Computed values

We ran r2SCAN on LaPd2Bi in P63/mmc, no. 194 and found that its interband imaginary permittivity ε″ at 3 eV is 13 and its interband imaginary permittivity ε″ at 5 eV is 9.5.